Calculated properties

L10 PdZn | PBE | ΔEf: -0.56 eV/atom
Mg4SnGeO4Se4 (space group Cm, #8) | LDA | ΔEf: -1.53 eV/atom
Al12Sb3PAs8 (space group Cm, #8) | PET-MAD-S 1.6 (machine-learned potential) | ΔEf: -0.51 eV/atom
Mg4TeS3 (space group Pm-3m) | PBEsol | ΔEf: -1.20 eV/atom
VPBr (space group P3m1), sheet, 1 layer | MACE-MPA-0 (machine-learned potential) (remark: doubtful: it includes the strain energy of another functional's geometry) | ΔEf: -0.48 eV/atom
CrMoCN (space group P3m1) | PBE (remark: doubtful) | ΔEf: -0.24 eV/atom
Ba3SrBiSb (space group Imm2, #44) | PBEsol | ΔEf: -0.85 eV/atom
Hf4NbN5 (space group R-3m, #166) | AM05 (remark: doubtful: it includes the strain energy of another functional's geometry) | ΔEf: -1.73 eV/atom
La2Zn6Ge3 (space group P-62m) | LDA (remark: doubtful: it includes the strain energy of another functional's geometry) | ΔEf: -0.46 eV/atom
Tl6TaNbSe8 (space group P-43m, #215) | PBEsol | ΔEf: -0.51 eV/atom
CsInI2 (space group P-3m1, #164) | PET-OMAD-S (machine-learned potential) | ΔEf: -1.06 eV/atom
SnCSi4 (space group Cm) | PBE (remark: doubtful: it includes the strain energy of another functional's geometry) | ΔEf: 0.44 eV/atom
ferroelectric LiNbO3 (space group R3c) | BLYP (remark: doubtful: it includes the strain energy of another functional's geometry) | ΔEf: -2.71 eV/atom [experiment: formation enthalpy = -2.774 eV/atom]
RuIrW2O10 (space group Cm, #8) | revPBE (remark: doubtful: it includes the strain energy of another functional's geometry) | ΔEf: -1.34 eV/atom
FeYAsS (space group P4/nmm, #129) | SevenNet-l3i5 (machine-learned potential) (remark: doubtful: it relaxed to a cell whose proportions differ from the given one's by over 8%) | ΔEf: -0.65 eV/atom
Hf2ZrS6 (space group C2/m, #12) | PBE (remark: doubtful: it includes the strain energy of another functional's geometry) | ΔEf: -1.58 eV/atom